DFT results

A15 AuTa$_{3}$, Ag$_\text{Au}$ center, 1 in 8 by hybrid DFT (HSE06) => substitution energy E$_{sub}$ 1.32 eV
AsBiPSb (space group P1) by MS-PBEl (remark: doubtful: it includes the strain energy of another functional's geometry) => mixing enthalpy with respect to Pm BiSbAs$_{2}$ and Pm BiSbP$_{2}$ 2.783 meV atom⁻¹
Ca$_{2}$O$_{7}$Ru$_{2}$ (space group Imma), V$_\text{Ru}^{0}$ center (site 1 of 2), 44-atom cell by DFT (r2SCAN) => average displacement of first-nearest-neighbor atoms away from the defect site 0.132 Å, maximum displacement of a host atom from its unrelaxed position 0.384 Å
Ir$_{7}$Ta (space group Fm$\bar{3}$m), Ta$_\text{Ir}^{0}$ center (next to 12 Ir), 32-atom cell, Ta-rich by DFT (LDA) (remark: doubtful: it includes the strain energy of another functional's geometry) => E$_{form}$ -3.01 eV
PdPt$_{4}$Zr(010) (space group Cmcm), 5.9 Å film by DFT (LDA) => work function Φ 4.81 eV
rhombohedral vanadium sesquioxide(11$\bar{2}$0), 7.2 Å film by PET-OMat-S (machine-learned potential) => surface formation energy 1.40 J m⁻²
Cu4Al3 (space group R3) by hybrid DFT (HSE06) => atomic volume 13.2 Å³ per atom
C$_{2}$Hf$_{3}$N$_{2}$Zr (space group R3m), Si$_\text{C}$ center (next to 3 Hf and 3 Zr), 1 in 8 by hybrid DFT (HSE06) => substitution energy E$_{sub}$ 4.15 eV
NOSc$_{2}$(110) (space group C2/c), 9.5 Å film by hybrid DFT (HSE06) (remark: doubtful: it includes the strain energy of another functional's geometry) => surface formation energy 1.65 J m⁻²
Mg$_{3}$O$_{8}$Sn$_{5}$ (space group Cmm2) by r²SCAN+rVV10 (remark: doubtful: it includes the strain energy of another functional's geometry) => E$_{form}$ -1.83 eV atom⁻¹
BrCsF$_{2}$Sn (space group Cm), V$_\text{F}^{0}$ center, 35-atom cell by DFT (PBEsol) => average displacement of first-nearest-neighbor atoms away from the defect site -0.431 Å, maximum displacement of a host atom from its unrelaxed position 0.442 Å
Mn$_{2}$Pt$_{5}$Zn, (100) thin film, about 8 Å thick ({110} on the underlying cubic axes), with Fe for the outermost Mn by BEEF-vdW => total magnetic moment per atom 1.08 Bohr magnetons per atom